Calculated properties

Ru3B [Cmcm, No. 63], (110) facet, film 13.3 angstroms in thickness / r2SCAN / work function φ 4.39 eV
In8TeS2Se5 [Pm, No. 6] / r2SCAN+D4 / atomic volume 29.9 Å³/atom
AlB2N3 [P6_3/mcm, No. 193], two-dimensional crystal, layer count 5 / r2SCAN+rVV10 / CBM depth below vacuum 1.85 eV
NbCa2N3 [Cmc2_1, No. 36] / r2SCAN+D3(BJ)-ATM / calculated widest gap in the density of states around EF 3.166 eV / calculated E_LUMO − E_HOMO 3.166 eV